Simulation summary

scalar-relativistic LDA predicts that the Cr–Ge pair (neutral atoms, isolated) (CM-frame energies, classical scattering off the repulsive wall of the lowest electronic state found) (remark: not checked against measurements) has a transport cross-section σ_tr at E = 100 eV of 3.61 Å², a transport cross-section σ_tr at E = 300 eV of 2.21 Å², a transport cross-section σ_tr at E = 1000 eV of 1.13 Å² and a transport cross-section σ_tr at E = 3000 eV of 0.579 Å².

r2SCAN+SOC + Boltzmann transport gives orthorhombic PdSi (remark: the same calculation in r2SCAN missed its lab check) an electron mean free path in the a direction at 295 K, as the ρλ product over the electron-phonon resistivity of 8.85 nm, an EMFP at 295 K, ∥ b (ρλ product / phonon-limited resistivity) of 8.82 nm, an EMFP at 295 K, ∥ c (ρλ product / phonon-limited resistivity) of 10.0 nm, a current-weighted average electronic mean free path in the a direction at 295 K of 9.29 nm, a current-weighted average electronic mean free path in the b direction at 295 K of 9.29 nm and a current-weighted electron MFP along c at 295 K of 10.3 nm.

PBE0-D3(BJ) gives the gas-phase reaction TiCp2Cl2 + H2 → TiCpHCl2 + CpH (remark: not checked against measurements) a ΔH_rxn at 298 K of 109.4 kJ/mol and a ΔrS(298 K, 1 bar) of 77 J/(mol K).

r2SCAN+rVV10 predicts that the reaction NH3(g) → NH2* + H* (dissociative adsorption) at neighbouring atoms of two dimers in one row (bare Ge and bare Ge) on clean Ge(001)-2x1 (periodic surface cell, 2.56 nm²) has a ΔZPE‡ (transition state minus adsorbed state) of -0.20 eV, a zero-point correction to E_TS, with the separated reactants as the zero of energy of -0.07 eV, a change in zero-point energy on adsorption, before reaction of 0.13 eV and a change in the product's energy relative to the separated reactants on including ZPE of -0.03 eV.